DFT results

| Compound | Case | Method | Remark | Result |
|---|---|---|---|---|
| Al_Hf substitution in the TiN(001)/amorphous HfO₂/TiN(001) sandwich | in a-HfO₂, 8.8 Å from the outermost atomic plane of the electrode at interface 2, coordinated by 6 O, 8.6×10¹³ cm⁻² | HSE06 hybrid DFT | one site in one model; a hybrid's energy for a metal is a doubtful reference; not checked against measurements | formation energy at the electrode's Fermi level, against fcc Al and hcp Hf 1.08 eV |
| substitutional Cl_O in the a-SiO₂-based stack between Mo(110) electrodes, O excess 1.8 nm⁻² | in a-SiO₂, 8.7 Å from the outermost atomic plane of the electrode at interface 1, coordinated by 2 Si, 8.9×10¹³ cm⁻² | HSE06 hybrid DFT | one site in one model; the defect moves or rebonds away from this site; includes a wider rearrangement of the stack; a lone defect's would differ; not checked against measurements | E^f at EF of the metal electrode, vs. Cl₂ and O₂ molecules 5.23 eV |
| interstitial O in a stack of orthorhombic Hf0.5Zr0.5O2 between TiN(111) electrodes | at interface 2, 1.2 Å away from the last atomic plane of the electrode, 6.3×10¹³ cm⁻² | HSE06 hybrid DFT | one site in one model; run without spin; not checked against measurements | E_form (EF = electrode Fermi level, μ referenced to molecular O₂) -5.50 eV |
| O vacancy in amorphous Al₂O₃ stack with TaN(001) electrodes and 4.8 extra O per nm² | in a-Al₂O₃, 7.8 Å from the outermost atomic plane of the electrode at interface 2, coordinated by 3 Al, 8.0×10¹³ cm⁻² | HSE06 hybrid DFT | one site in one model; not checked against measurements | E_form (EF = electrode Fermi level, μ referenced to molecular O₂) 6.57 eV; ΔE(O at this site → O interstitial inside the metal electrode), negative if downhill 6.10 eV; segregation energy of this site's O to the nearer interface (negative = segregation favored) 3.76 eV |
| La at the position of one Hf atom in amorphous HfO₂ between Pt(111) electrodes | in a-HfO₂, 8.9 Å from the outermost atomic plane of the electrode at interface 2, coordinated by 7 O, 9.9×10¹³ cm⁻² | HSE06 hybrid DFT | one site in one model; includes a wider rearrangement of the stack; run without spin; a hybrid's energy for a metal is a doubtful reference; not checked against measurements | formation energy for an electron chemical potential equal to the electrode Fermi level, using double-hcp La and hcp Hf as elemental references 0.01 eV |
| an O vacancy in a stack of monoclinic HfO2(010) between W(110) electrodes with 5.6 more O per nm² | 1.9 Å from the electrode's outer plane at interface 2, at a site bonded to 2 Hf + 1 W, 9.4×10¹³ per cm² | HSE06 hybrid DFT | one site in one model; not checked against measurements | E_form (EF = electrode Fermi level, μ referenced to molecular O₂) 4.27 eV; ΔE(O at this site → O interstitial inside the metal electrode), negative if downhill 4.83 eV; segregation energy of this site's O to the nearer interface (negative = segregation favored) 0.61 eV |
| W on Si's site in a stack of amorphous SiO2 between W(110) electrodes with 1.8 more O per nm² | 2.2 Å from the electrode's outer plane at interface 1, at a site bonded to 4 O, 8.8×10¹³ per cm² | r2SCAN meta-GGA | one site in one model; the defect moves or rebonds away from this site; includes another atom's leaving its site; includes a wider rearrangement of the stack; not checked against measurements | formation energy at the electrode's Fermi level (against bcc W and Si) 2.71 eV |
| La_Hf defect in an MIM stack of orthorhombic Hf₀.₅Zr₀.₅O₂ between W(001) electrodes | 2.4 Å from the electrode's outer plane at interface 1, at a site bonded to 6 O, 7.5×10¹³ per cm² | LAK | one site in one model; includes another atom's leaving its site; not checked against measurements | formation energy for an electron chemical potential equal to the electrode Fermi level, using double-hcp La and hcp Hf as elemental references -0.40 eV |
| Al on N's site in a stack of amorphous SiO2 between TiN(001) electrodes with 1.7 more O per nm² | 2.0 Å from the electrode's outer plane at interface 1, at a site bonded to 5 Ti, 8.6×10¹³ per cm² | LAK | one site in one model; the defect moves or rebonds away from this site; not checked against measurements | formation energy at the electrode's Fermi level (against fcc Al and N2 molecules) 2.78 eV |
| substitutional Cl_O in the a-Al₂O₃-based stack between W(110) electrodes, O excess 6.2 nm⁻² | 1.8 Å from the outermost atomic plane of the electrode at interface 1, coordinated by 1 Al and 3 W, 8.8×10¹³ cm⁻² | HSE06 hybrid DFT | one site in one model; the defect moves or rebonds away from this site; includes a wider rearrangement of the stack; not checked against measurements | E^f at EF of the metal electrode, vs. Cl₂ and O₂ molecules 3.30 eV |
| Mo vacancy in a stack of amorphous Al2O3 between Mo(110) electrodes | electrode site coordinated to 14 Mo, 4.4 Å in from interface 1, density per area 8.9×10¹³ cm⁻² | HSE06 hybrid DFT | one site in one model; a hybrid's energy for a metal is a doubtful reference; not checked against measurements | formation energy at the electrode's Fermi level (against bcc Mo) 3.73 eV |
| H interstitial in an electrode/dielectric/electrode stack of amorphous Ta₂O₅ between TiN(001) | at interface 1, 1.1 Å away from the last atomic plane of the electrode, 8.6×10¹³ cm⁻² | LAK | one site in one model; not checked against measurements | E_form (EF = electrode Fermi level, μ referenced to molecular H₂) 0.56 eV |
| O interstitial in an electrode/dielectric/electrode stack of amorphous ZrO₂ between TiN(001) | at interface 2, 2.0 Å away from the last atomic plane of the electrode, 8.6×10¹³ cm⁻² | DFT (PBEsol) | one site in one model; the defect moves or rebonds away from this site; includes a wider rearrangement of the stack; not checked against measurements | E_form (EF = electrode Fermi level, μ referenced to molecular O₂) -4.21 eV |
| an O vacancy in a stack of amorphous SiO2 between TaN(001) electrodes with 4.0 more O per nm² | 2.0 Å from the electrode's outer plane at interface 2, at a site bonded to 1 Si + 1 Ta, 8.0×10¹³ per cm² | DFT (PBEsol) | one site in one model; not checked against measurements | E_form (EF = electrode Fermi level, μ referenced to molecular O₂) 5.27 eV; segregation energy of this site's O to the nearer interface (negative = segregation favored) 1.84 eV |
| O vacancy in a sandwich of amorphous HfO₂ between TaN(001) electrodes | in a-HfO₂, 3.7 Å from the outermost atomic plane of the electrode at interface 2, coordinated by 3 Hf, 8.0×10¹³ cm⁻² | r2SCAN meta-GGA | one site in one model; not checked against measurements | E_form (EF = electrode Fermi level, μ referenced to molecular O₂) 6.29 eV; ΔE(O at this site → O interstitial inside the metal electrode), negative if downhill 5.26 eV; oxygen scavenging energy of this site, with the O filling an existing N vacancy of the electrode (negative = favorable) 4.37 eV; segregation energy of this site's O to the nearer interface (negative = segregation favored) 2.08 eV |
| N interstitial in a Ti₃AlC(001)/monoclinic HfO₂(001)/Ti₃AlC(001) stack | in the outermost atomic layer of the electrode at interface 1, areal density 7.5×10¹³ cm⁻² | DFT (PBEsol) | one site in one model; not checked against measurements | E_form (EF = electrode Fermi level, μ referenced to molecular N₂) -2.81 eV |
| interstitial-type O defect in an electrode/dielectric/electrode stack of Ru(0001) and amorphous HfO₂ | at interface 2, 1.5 Å away from the last atomic plane of the electrode, 10.5×10¹³ cm⁻² | HSE06 hybrid DFT | one site in one model; run without spin; not checked against measurements | E_form (EF = electrode Fermi level, μ referenced to molecular O₂) -3.05 eV |
| C on O's site in a stack of amorphous HfO2 and amorphous SiO2 between TiN(001) electrodes with 1.7 more O per nm² | 2.1 Å from the electrode's outermost atomic layer at interface 1 with the amorphous HfO₂, bonded to 2 Hf plus 1 Ti, 8.6×10¹³ cm⁻² | LAK | one site in one model; includes a wider rearrangement of the stack; not checked against measurements | defect formation energy (DFE) at the electrode's EF, w.r.t. C(graphite) and molecular O₂ 7.11 eV |
| Ru on Si's site in a stack of amorphous SiO2 between Ru(0001) electrodes with 1.1 more O per nm² | 2.1 Å from the electrode's outer plane at interface 1, at a site bonded to 4 O, 10.5×10¹³ per cm² | DFT (PBEsol) | one site in one model; includes another atom's leaving its site; not checked against measurements | formation energy at the electrode's Fermi level (against hcp Ru and Si) 4.52 eV |
| Al on Mo's site in a stack of monoclinic HfO2(010) between Mo(110) electrodes with 5.6 more O per nm² | in the electrode's outer plane at interface 1, at a site bonded to 9 Mo + 2 O, 9.4×10¹³ per cm² | DFT (PBEsol) | one site in one model; not checked against measurements | formation energy at the electrode's Fermi level (against fcc Al and bcc Mo) -1.03 eV |
| O on C's site in a stack of monoclinic HfO2(001) between TaC(001) electrodes | 4.4 Å inside the electrode from interface 1, at a site bonded to 6 Ta, 7.5×10¹³ per cm² | LAK | one site in one model; not checked against measurements | formation energy at the electrode's Fermi level (against O2 molecules and graphite) -2.53 eV |
| La at the position of one Al atom in amorphous Al₂O₃ between Ru(0001) electrodes | in a-Al₂O₃, 8.9 Å from the outermost atomic plane of the electrode at interface 2, coordinated by 4 O, 10.5×10¹³ cm⁻² | LAK | one site in one model; the defect moves or rebonds away from this site; includes a wider rearrangement of the stack; not checked against measurements | formation energy at the electrode's Fermi level (against double hcp La and fcc Al) -0.27 eV |
| an O vacancy in a stack of amorphous ZrO2 between Pt(111) electrodes | 7.7 Å from the electrode's outer plane at interface 1, in the amorphous ZrO2, at a site bonded to 4 Zr, 9.9×10¹³ per cm² | r2SCAN meta-GGA | one site in one model; the defect moves or rebonds away from this site; includes another atom's leaving its site; includes a wider rearrangement of the stack; a lone defect's would differ; not checked against measurements | E_form (EF = electrode Fermi level, μ referenced to molecular O₂) 2.40 eV; ΔE(O at this site → O interstitial inside the metal electrode), negative if downhill 3.31 eV; segregation energy of this site's O to the nearer interface (negative = segregation favored) 0.88 eV |